DFT results

According to r2SCAN ΔSCF on r2SCAN+rVV10 geometries, a surface O atom (bonded to Zn, and to W of the adsorbate; 0.2 Å above the adsorbate-free surface's top heavy atom) beside the adsorbed product of the step O-H* + WF6 → O-WF5* + HF on hydroxylated wurtzite ZnO(10-10) with 3.0 on-top OH, 3.0 μ-OH and 3.0 H$_2$O per square nanometre (coverage 0.75 per nm²) (remark: its lab check passed, but had no case like this; the product may have lower forms; less sure, as electrons probably drifted into a level that the hole pulls down) has an O 1s core ionization energy (relative to the vacuum level of the surface with no adsorbate, calibrated using one experimental peak) of 536.60 eV, an O 1s relative binding energy (substrate line set to zero) of 1.65 eV and an O 1s final-state shift vs. the substrate line of 0.50 eV. At the HSE06 ΔSCF on r2SCAN+rVV10 geometries level, a surface O atom (bonded to Si, and to In of the adsorbate; accepting an H bond from O; 0.4 Å below the adsorbate-free surface's top heavy atom) beside the adsorbed product of the step O-InEt2* + O3 → O-InEt(OOOEt)* (earlier: InEt3 binds at O-H and loses Et as C2H6) on α-cristobalite SiO2(101) with 4.9 single silanols per nm² (coverage 0.61 per nm²) (remark: its lab check passed, but had no case like this; the product may have lower forms) shows an O 1s core ionization energy (relative to the vacuum level of the surface with no adsorbate, calibrated using one experimental peak) of 536.44 eV and an O 1s relative binding energy (substrate line set to zero) of -1.52 eV.